formula & case & method & remark & q_stable at E_F = E_VBM of orthorhombic HfO2 [e] & thermodynamically stable charge state at E_F = E_CBM of orthorhombic HfO2 [e] \\
\hline
vacant O site near the interface of orthorhombic-phase HfO2(100) on amorphous Al2O3 & 2.1 Å into the orthorhombic HfO2 from interface 2, at a site bonded to 3 Hf & TASK & one site in one model; shallow levels aren't counted & 2 & -2 \\
vacant O site near the interface of orthorhombic-phase HfO2(100) on amorphous SiO2 & 4.4 Å into the amorphous SiO2 from interface 1, at a site bonded to 2 Si & HISS & one site in one model; shallow levels aren't counted & 2 & 0.00 \\